Calculated properties

When a substitutional Fe impurity at the Ru site (Fe_Ru) in hexagonal ruthenium boride Ru2B3 in No. 194 (on 1 of 16 sublattice sites) is calculated with r2SCAN+rVV10, the density of electronic states g(E) within roughly 0.4 eV on either side of the Fermi level is 0.211 states/eV per atom.
We ran DFT (PBEsol) on the (001) facet of monoclinic cesium indium bromide CsInBr2 in No. 15 (6.7 Å slab) and found that its γ_surf is 0.06 J/m^2.
We ran DFT-LDA on the (100) surface of Hg5S2Te3 in I-4m2 (4.4 Å film) (remark: doubtful: the cells may differ in a second way, such as a distortion that only some of them made, so their differences needn't come from the stated change) and found that its E_vac − E_CBM is 4.49 eV.
We ran r2SCAN meta-GGA on the (10-11) facet of rhombohedral Au2Sn3 intermetallic in No. 167 (8.8 Å slab) and found that its work function φ is 4.36 eV.
When a substitutional Y dopant (Y_Pt) in tetragonal platinum in No. 139 (on 1 of 36 sublattice sites) is calculated with r2SCAN meta-GGA, the density of electronic states g(E) within roughly 0.4 eV on either side of the Fermi level is 1.333 states/eV per atom.
We ran r2SCAN meta-GGA on the (100) facet of tetragonal MgLaGa2Al intermetallic in No. 119 (4.3 Å slab) and found that its work function φ is 3.55 eV.
We ran DFT (PBEsol) on triclinic Sr2Pt8Sb5P7 in No. 1 and found that its enthalpy of mixing ΔH_mix from the C2/c end members SrPt4Sb6 and SrPt4P6 is 67.72 meV atom⁻¹.
When Ba4Mg4Si3Ge in Pm is calculated with DFT (PBEsol), the formation energy from the elements is -0.41 eV per atom.
We ran vdW-DF3-opt1 on tetragonal MoCuAl4 intermetallic in No. 123 and found that its density of electronic states g(E) within roughly 0.4 eV on either side of the Fermi level is 0.504 states/eV per atom.
We ran MACE-MPA-0 (machine-learned potential) on S substituting for O (site 2 of 2) in Y3ScO6 in R-3 (1 in 24) and found that its substitution energy is 3.46 eV.
When monoclinic La3Ni4InGa intermetallic in No. 8 is calculated with DFT (PBEsol), the average nearest-neighbor distance around Ga (CN = 5) is 2.468 Å and the average nearest-neighbor distance around In (CN = 5) is 2.637 Å.
We ran AM05 on Pb substituting for Al (next to 6 Al, 2 Fe and 4 La) in LaFeAl4 in Pmma (1 in 16) and found that its density of electronic states g(E) within roughly 0.4 eV on either side of the Fermi level is 0.526 states/eV per atom.
When a thin film exposing the (100) face of Sr2Pd2Bi3 intermetallic (approximately 11 Å thick, indexed in the ordered unit cell, with Sb on the outermost Bi sites) is calculated with HSE06 hybrid DFT, the calculated band gap Eg is 0.00 eV.
When Au4In10Bi in P-1 is calculated with r2SCAN meta-GGA, the density of electronic states g(E) within roughly 0.4 eV on either side of the Fermi level is 0.346 states/eV per atom.
We ran r2SCAN meta-GGA on the (100) facet of tetragonal FePtNi2 intermetallic in No. 139 (3.6 Å slab) and found that its magnetic moment is 1.34 μB per atom.
We ran PET-OMAD-S (machine-learned potential) on a substitutional Ga impurity at the Si site (Ga_Si) in tetragonal Zn2GeSiAs4 in No. 121 (on 1 of 4 sublattice sites) and found that its substitution energy is -0.22 eV.